Simulation summary

When an I atom (bonded to Si; accepting an H bond from O) of intact adsorbed SiH2I2 on amorphous Al2O3 with 7.2 OH per nm² (coverage 0.90 per nm²) is calculated with r2SCAN+rVV10 (remark: one small patch, and a learned potential made the glass; the surface is metastable, as it has a lower form; partly dissociated, with a bond stretched by over 18%; a bond of the surface opens), the d_I-Si is 2.45 angstrom, the H···acceptor distance of the hydrogen bond accepted from O is 2.85 angstrom and the height z (z = 0 at the top heavy atom of the adsorbate-free surface) is 1.8 angstrom.

When an I atom (bonded to Si of the surface) of reacted HI (split into I (on Si) and H (on Si)) on bare Si(100), with buckled dimers (p(2×2)) (coverage 0.85 per nm²) is calculated with r2SCAN+rVV10 (remark: other products may be lower), the distance from adsorbate I to the bonded surface Si atom is 2.47 angstrom and the height z (z = 0 at the top heavy atom of the adsorbate-free surface) is 2.0 angstrom.